Simulation summary

Task: estimate the r2SCAN+U+rVV10 result for VO(OH)2 in C2/c.
Answer: electric field gradient Vzz at V 5.02 ×10²¹ V/m², electric field gradient asymmetry η at the vanadium nucleus 0.46, V quadrupolar coupling constant CQ (absolute value) 6.31 MHz, maximum vanadium nuclear quadrupole resonance (NQR) frequency 1.32 MHz, electric field gradient Vzz at H 2.78 ×10²¹ V/m² and electric field gradient asymmetry η at the hydrogen nucleus 0.03

Q: What does DFT (r2SCAN) give for SrAgAu intermetallic in P-6m2?
A: The electric field gradient Vzz at Sr is -0.45 ×10²¹ V/m², the electric field gradient asymmetry η at the strontium nucleus is 0.00, the Sr quadrupolar coupling constant CQ (absolute value) is 3.34 MHz, the maximum strontium nuclear quadrupole resonance (NQR) frequency is 0.556 MHz, the electric field gradient Vzz at Ag is 10.0 ×10²¹ V/m² and the electric field gradient asymmetry η at the silver nucleus is 0.00.

Task: estimate the DFT (r2SCAN) result for Ba2Pd2Ga intermetallic in C2/c.
Answer: electric field gradient Vzz at Ba -11.6 ×10²¹ V/m², electric field gradient asymmetry η at the barium nucleus 0.87, Ba quadrupolar coupling constant CQ (absolute value) 66.1 MHz, maximum barium nuclear quadrupole resonance (NQR) frequency 37.0 MHz, electric field gradient Vzz at Pd 12.1 ×10²¹ V/m² and electric field gradient asymmetry η at the palladium nucleus 0.40

Task: estimate the DFT (r2SCAN) result for lithium tantalum selenide (LiTaSe3) in C2.
Answer: electric field gradient Vzz at Ta -9.48 ×10²¹ V/m², electric field gradient asymmetry η at the tantalum nucleus 0.79, Ta quadrupolar coupling constant CQ (absolute value) 727 MHz and maximum tantalum nuclear quadrupole resonance (NQR) frequency 145 MHz

Task: estimate the r2SCAN+rVV10 result for C4H6CuO5 in Pmn21.
Answer: electric field gradient Vzz at Cu -15.7 ×10²¹ V/m², electric field gradient asymmetry η at the copper nucleus 0.05, Cu quadrupolar coupling constant CQ (absolute value) 83.3 MHz and maximum copper nuclear quadrupole resonance (NQR) frequency 41.7 MHz

Q: What does DFT (r2SCAN) give for Y2CoNiZn intermetallic in Imm2?
A: The electric field gradient Vzz at Ni is 2.67 ×10²¹ V/m², the electric field gradient asymmetry η at the nickel nucleus is 0.19, the Ni quadrupolar coupling constant CQ (absolute value) is 10.5 MHz, the maximum nickel nuclear quadrupole resonance (NQR) frequency is 5.26 MHz, the electric field gradient Vzz at Zn is 7.08 ×10²¹ V/m² and the electric field gradient asymmetry η at the zinc nucleus is 0.73.

Task: estimate the DFT (r2SCAN) result for RbTl(SH)2 in I4/m.
Answer: electric field gradient Vzz at Rb -1.26 ×10²¹ V/m², electric field gradient asymmetry η at the rubidium nucleus 0.00, Rb quadrupolar coupling constant CQ (absolute value) 4.06 MHz, maximum rubidium nuclear quadrupole resonance (NQR) frequency 2.03 MHz, electric field gradient Vzz at Tl -1.36 ×10²¹ V/m² and electric field gradient asymmetry η at the thallium nucleus 0.00

Q: What does r2SCAN+rVV10 give for Sr3MgI6Br2 in C2/m?
A: The electric field gradient Vzz at Mg is -0.31 ×10²¹ V/m², the electric field gradient asymmetry η at the magnesium nucleus is 0.56, the Mg quadrupolar coupling constant CQ (absolute value) is 1.51 MHz, the maximum magnesium nuclear quadrupole resonance (NQR) frequency is 0.430 MHz, the electric field gradient Vzz at Br is -8.21 ×10²¹ V/m² and the electric field gradient asymmetry η at the bromine nucleus is 0.77.

Q: What does DFT (r2SCAN) give for nickel rhodium zinc boride (NiRh5Zn2B2) in P4/mbm?
A: The electric field gradient Vzz at Ni is 1.46 ×10²¹ V/m², the electric field gradient asymmetry η at the nickel nucleus is 0.00, the Ni quadrupolar coupling constant CQ (absolute value) is 5.74 MHz, the maximum nickel nuclear quadrupole resonance (NQR) frequency is 2.87 MHz, the electric field gradient Vzz at Zn is -1.32 ×10²¹ V/m² and the electric field gradient asymmetry η at the zinc nucleus is 0.31.

Q: What does DFT (r2SCAN) give for Hf6SiBi2 in P-62m?
A: The electric field gradient Vzz at Si is -2.66 ×10²¹ V/m², the electric field gradient asymmetry η at the silicon nucleus is 0.00, the electric field gradient Vzz at Bi is 2.68 ×10²¹ V/m², the electric field gradient asymmetry η at the bismuth nucleus is 0.00, the Bi quadrupolar coupling constant CQ (absolute value) is 27.4 MHz and the maximum bismuth nuclear quadrupole resonance (NQR) frequency is 4.57 MHz.

Task: estimate the DFT (r2SCAN) result for La4OS4Cl2 in Cmc21.
Answer: electric field gradient Vzz at O 1.23 ×10²¹ V/m², electric field gradient asymmetry η at the oxygen nucleus 0.20, O quadrupolar coupling constant CQ (absolute value) 0.764 MHz, maximum oxygen nuclear quadrupole resonance (NQR) frequency 0.227 MHz, electric field gradient Vzz at Cl -2.04 ×10²¹ V/m² and electric field gradient asymmetry η at the chlorine nucleus 0.25

Task: estimate the DFT (r2SCAN) result for Y3Mg2Sb3O14 in R-3m.
Answer: electric field gradient Vzz at Y -7.97 ×10²¹ V/m², electric field gradient asymmetry η at the yttrium nucleus 0.63, electric field gradient Vzz at Sb -15.4 ×10²¹ V/m², electric field gradient asymmetry η at the antimony nucleus 0.29, Sb quadrupolar coupling constant CQ (absolute value) 202 MHz and maximum antimony nuclear quadrupole resonance (NQR) frequency 59.7 MHz

Task: estimate the DFT (r2SCAN) result for calcium indium silicide (Ca2InSi) in Amm2.
Answer: electric field gradient Vzz at In -5.81 ×10²¹ V/m², electric field gradient asymmetry η at the indium nucleus 0.33, In quadrupolar coupling constant CQ (absolute value) 108 MHz, maximum indium nuclear quadrupole resonance (NQR) frequency 17.9 MHz, electric field gradient Vzz at Si -1.29 ×10²¹ V/m² and electric field gradient asymmetry η at the silicon nucleus 0.97

Task: estimate the r2SCAN+U result for LiSrTiF6 in Cc.
Answer: electric field gradient Vzz at Li -0.047 ×10²¹ V/m², electric field gradient asymmetry η at the lithium nucleus 0.49, Li quadrupolar coupling constant CQ (absolute value) 0.045 MHz, maximum lithium nuclear quadrupole resonance (NQR) frequency 0.024 MHz, electric field gradient Vzz at Sr -3.28 ×10²¹ V/m² and electric field gradient asymmetry η at the strontium nucleus 0.25

Q: What does r2SCAN+rVV10 give for strontium yttrium aluminum selenide (SrYAlSe4) in P21/m?
A: The electric field gradient Vzz at Sr is -3.62 ×10²¹ V/m², the electric field gradient asymmetry η at the strontium nucleus is 0.58, the Sr quadrupolar coupling constant CQ (absolute value) is 26.7 MHz, the maximum strontium nuclear quadrupole resonance (NQR) frequency is 4.33 MHz, the electric field gradient Vzz at Y is 6.93 ×10²¹ V/m² and the electric field gradient asymmetry η at the yttrium nucleus is 0.71.

Task: estimate the DFT (r2SCAN) result for Ti4PdAg intermetallic in P4/mmm.
Answer: electric field gradient Vzz at Pd -3.93 ×10²¹ V/m², electric field gradient asymmetry η at the palladium nucleus 0.00, Pd quadrupolar coupling constant CQ (absolute value) 62.7 MHz, maximum palladium nuclear quadrupole resonance (NQR) frequency 18.8 MHz, electric field gradient Vzz at Ag -5.03 ×10²¹ V/m² and electric field gradient asymmetry η at the silver nucleus 0.00